PbSn2S2Se (P21), neutral Pb-on-Se antisite, 24-atom cell, from the pure elements / r2SCAN meta-GGA (remark: doubtful: it includes the strain energy of another functional's geometry) / formation energy: 2.65 eV
Zr4WGe3 (I4/mcm, #140) / DFT (PBEsol) / density of states within about 0.4 eV of the Fermi level: 0.594 states/eV per atom / shear modulus (Hill average): 79.08 GPa / Young's modulus (Hill average): 203.1 GPa / elastic constant C11: 292.5 GPa / elastic constant C12: 115.6 GPa / elastic constant C13: 74.05 GPa
Ca5MgS6 (C2/m) / DFT-LDA (remark: doubtful: it includes the strain energy of another functional's geometry) / formation energy: -2.20 eV/atom
Ta3W3C2N4 (P3m1, #156), neutral vacancy on the tantalum sublattice (V_Ta) (site 1 of 3), 48-atom simulation cell, with respect to the elemental phases / r2SCAN+SOC (remark: doubtful: it includes the strain energy of another functional's geometry) / formation energy: 3.13 eV
Ag7Al (C2/m, #12), neutral aluminum antisite on the silver site (Al_Ag) (next to 12 Ag), 32-atom supercell, Ag-rich conditions / PET-MAD-S 1.6 (machine-learned potential) / formation energy: 0.03 eV
CaMnSb2 (P4/nmm, #129) / optB86b-vdW (remark: not the ground state; doubtful: it includes the strain energy of another functional's geometry) / formation energy: -0.41 eV/atom
Sc2InAlN4 (P4mm, #99) / PET-OMat-S (machine-learned potential) / lowest optical phonon at the zone centre (negative if imaginary): -180.7 cm⁻¹
ScRu2CoGa4 (R-3m, #166), (11-20) face, thickness t = 10.6 Å / PET-OMat-S (machine-learned potential) / surface energy: 1.27 J/m2
LiB6C (Amm2, #38), neutral vacancy on the boron sublattice (V_B) (site 2 of 5), periodic cell with 64 atoms / r2SCAN+rVV10 / computed gap between filled and empty levels: 0.126 eV
AsTe2, (0001) film, about 11 Å thick / PBEsol+D3(BJ) / work function: 5.10 eV
HfNb3WC5 (R3m, #160), neutral hafnium antisite on the niobium site (Hf_Nb) (site 1 of 3), periodic cell with 40 atoms / r2SCAN+SOC / density of states within about 0.4 eV of the Fermi level: 0.306 states/eV per atom
W3RuIr2 (P4/mmm, #123) / DFT (PBEsol) (remark: without LO-TO splitting) / highest zone-center phonon: 227 cm-1
La4YSe5 (I4/mmm, #139), (1 1 0) face, thickness t = 6.0 Å / DFT (PBEsol) / surface energy: 0.53 J/m2
Zr2Co12P7 (P-6, #174), boron-for-phosphorus substitution (B_P) (site 1 of 3), 1 in every 14 substituted / DFT (PBEsol) (remark: doubtful: the average over energy may be far from the value at the Fermi level itself, and can even change the other way) / spin polarisation near the Fermi level: -21.59 %
La5RuTe4 (I4/m, #87), (0 0 1) face, thickness t = 12.8 Å / r2SCAN+SOC (remark: doubtful: it includes the strain energy of another functional's geometry) / surface energy: 0.46 J/m2
La3Ir3Ga2 (Cmcm, #63), (1 1 0) face, thickness t = 7.8 Å / HSE12s (remark: doubtful: it includes the strain energy of another functional's geometry) / surface energy: 1.17 J/m2
BaSr3Ca2Tc2O12 (P-4, #81) / DFT (PBEsol) / density: 5.299 g/cm³ / mean distance to the nearest neighbour: 2.077 Å / lattice constant a: 5.722 Å / lattice constant c: 8.308 Å / mean distance from Ba to its 12 nearest neighbours: 2.928 Å / mean distance from Sr to its 12 nearest neighbours: 2.897 Å
Mg2Cd2S3Te (P3m1, #156), (11-20) face, thickness t = 6.3 Å / r2SCAN+D3(BJ) / electron affinity: 3.32 eV
ScAu2Si (Cmcm, #63), (0 0 1) face, thickness t = 3.5 Å / MACE-MPA-0 (machine-learned potential) / surface energy: 1.29 J/m2
Sr2IrAuIn4 (Amm2, #38) / rev-vdW-DF2 / density of states within about 0.4 eV of the Fermi level: 0.500 states/eV per atom
super-Cmcm InSb, magnesium-for-indium substitution (Mg_In) (site 1 of 2), 1 in every 12 substituted / r2SCAN meta-GGA (remark: doubtful) / density of states within about 0.4 eV of the Fermi level: 0.297 states/eV per atom
cubic double perovskite Ba2UZnO6, vanadium-for-uranium substitution, 1 in every 4 substituted / GAM (remark: doubtful: it includes the strain energy of another functional's geometry) / substitution energy: 5.86 eV
Mg2SiO4 (P-3m1, #164), copper-for-magnesium substitution (Cu_Mg) (site 2 of 2), 1 in every 12 substituted / DFT (PBEsol) / substitution energy: 5.18 eV
Ba8Cu5AuZn2 (Fmm2, #42) / r2SCAN meta-GGA (remark: doubtful: it relaxed to a cell whose proportions differ from the given one's by over 8%) / density of states within about 0.4 eV of the Fermi level: 0.749 states/eV per atom / energy of mixing from Ba4Au3Zn and Ba4Cu3Zn in the Pmm2 structure: 2.655 meV/atom